Simulation summary

* 4H-SiC (P63mc) with V on 6.25% of the Si sites (3.0×10²¹ cm⁻³), periodic array of neutral dopants, site beside 4 C (quasi-cubic), at the undoped r2SCAN lattice, no spin-orbit coupling: LAK on r²SCAN geometries (remark: not checked against measurements) mean energy of the lowest majority-spin V d level in the conduction band above the valence band edge 3.31 eV, lower edge of the lowest majority-spin V d band in the conduction band relative to the VBM 2.74 eV, top of the lowest majority-spin V d level in the conduction band above the valence band edge 3.78 eV, electron occupancy of the lowest spin-up (majority) V d level in the conduction band 0.0 %, share on V of the lowest majority-spin V d level in the conduction band 62 %
* a perfect crystal of fcc Cu, pulled normal to (551) at 0 K with the lateral lattice held and no shear, in its smallest cell, which allows no slip, tension positive: r²SCAN normal stress σ<sub>n</sub> (ε = 30%) 21.9 GPa, normal stress σ<sub>n</sub> (ε = 33%) 21.9 GPa, normal stress σ<sub>n</sub> (ε = 36%) 21.8 GPa
* 4H-silicon carbide (P6<sub>3</sub>mc), C<sub>i</sub>–Sc<sub>Si</sub>, 4H polytype, charge 0, spin 1/2, on the quasi-cubic site of Si, about Cs symmetry, nucleus: Sc with 6 C at 2.09 to 2.61 Å, part of the defect, 2.34 Å from the atom with the most spin: DD-PBE0 on HSE06 geometries spin density integrated over the atom's Voronoi cell 0.146 electrons
* amorphous In-Ga-Zn-O (In:Ga:Zn = 1:4:1), In atom (bonded to 5 O at 2.09 to 2.16 Å), sample 8, generated by quenching, no defect introduced: r²SCAN with semicore states (remark: such values missed their lab check, which had only other elements; a learned potential made the glass) C_Q(¹¹⁵In) 135 MHz
* a-InGaZnO<sub>4</sub> obtained at a quenching rate of 3 K ps⁻¹, O atom (neighbours Ga at 1.84 Å (which has 4 O), Ga at 1.97 Å (5 O), In at 2.15 Å (6 O)), quenched sample no. 8, free of defects, convolved with a 1 eV broadening function, energies calibrated on the observed peak of ZnO: r²SCAN with half a core hole (remark: not checked against measurements; a learned potential made the glass) O K-edge absorption cross section at the 1st of 4 peaks 0.96 Mb, σ<sub>abs</sub> at O K-edge peak 2 of 4 0.89 Mb, maximum cross-section of the 3rd of 4 peaks in the O K-edge absorption spectrum 1.01 Mb, peak absorption cross section σ<sub>peak</sub> at the oxygen K edge (4th peak out of 4) 0.55 Mb
* B1 lead sulfide, Y<sub>Pb</sub>: DD-RSH-CAM shortest Y–S bond length, q = +1 2.75 angstrom, magnitude of the Y displacement from its lattice site for defect charge +1 0.01 angstrom
* interstitial hydrogen near the interface of amorphous SiO<sub>2</sub> on (-201) β-Ga<sub>2</sub>O<sub>3</sub>, 1.6 Å inside a-SiO<sub>2</sub> from interface 2, coordinated by 1 O (q = +1) or 1 Ga (q = -1): r²SCAN (remark: one site in one model; a metastable level in HSE06; the H stays a proton, with its electrons on the stack's own atoms; the same calculation in HSE06 missed its lab check) (0/-1) CTL referenced to the VBM of β-Ga<sub>2</sub>O<sub>3</sub> 1.08 eV
* Hf-site Zn near the a-HfO<sub>2</sub>/a-InGaZnO<sub>4</sub> interface, site 2.6 Å deep on the a-HfO<sub>2</sub> side of interface 2, coordinated by 6 O, E<sub>F</sub> = E<sub>VBM</sub>(a-InGaZnO<sub>4</sub>), μ_Zn and μ_Hf from bulk hcp Zn and hcp Hf: HISS (remark: one site in one model; a hybrid's energy for a metal is a doubtful reference; not checked against measurements) E<sub>f</sub> (q = -1) 11.85 eV, E<sub>f</sub> (q = -2) 13.71 eV
* Ge-doped BAs (F-43m, 5.7×10²⁰ cm⁻³, 1.56% of B sites substituted), neutral dopants in a periodic supercell, undoped r2SCAN lattice parameters, without SOC: HSE06 on r²SCAN geometries (remark: not checked against measurements) Fermi velocity relative to that of the undoped band, corrected for supercell zone folding 0.99, unfolded spectral weight at the Fermi level 76 %, Ge-projected weight of the band at E<sub>F</sub> 6.8 %, projected weight of the undoped band on the atom to be replaced, at the Fermi surface 0.7 %
* the gas-phase dissociative electron attachment e⁻ + CoCp(PMe3) → CoCp⁻ + PMe3: r²SCAN-D4//ωB97X-D3(BJ) (remark: not checked against measurements; a structure keeps a stray imaginary mode) thermodynamic threshold (T = 0 K) 1.30 eV
* β-phase Si<sub>3</sub>N<sub>4</sub>(0001), clean and reconstructed, one impact of a neutral 15 eV Ar atom, along the surface normal, aimed 0.1 Å off the outermost atom (N), line of flight 0.10 Å from N at the top and 1.47 Å from Si 0.6 Å down from the top, substrate at 0 K, at maximum projectile force: RPBE on r²SCAN geometries (remark: not checked against measurements; one trajectory, not a mean) system potential energy measured from that of the unperturbed target and the free projectile 6.22 eV
* AlTa<sub>2</sub>C (P6<sub>3</sub>/mmc), F<sub>i</sub> migration, in the (001) plane, along the fastest axis: PBEsol + harmonic transition-state theory on rescaled r²SCAN geometries and vibrations (remark: not checked against measurements; one saddle of the network is mostly a move of host atoms, with an assumed prefactor) common logarithm of the diffusion constant in m² s⁻¹ at 100 °C -26.2, common logarithm of the diffusion constant in m² s⁻¹ at 400 °C -17.4, common logarithm of the diffusion constant in m² s⁻¹ at 800 °C -13.3, effective activation energy of diffusivity, −k<sub>B</sub> d(ln D)/d(1/T), at 400 °C 1.46 eV, log10 of the diffusion pre-exponential factor D<sub>0</sub> (m²/s) at 400 °C -6.4